Task: estimate the PET-OMat-S (machine-learned potential) result for tetragonal CaCdLaAg (space group P4mm).
Answer: bulk modulus B$_{0}$ 37 GPa

Task: estimate the r2SCAN+D3(BJ) result for Mg2SeCl2 (space group P-3m1).
Answer: D$_{calc}$ 3.094 g cm⁻³, average nearest-neighbor distance ⟨d$_{NN}$⟩ 2.554 Å, lattice parameter a 3.728 Å, c-axis lattice parameter 8.850 Å and ⟨d⟩ from the Cl site to its 3 NNs 2.522 Å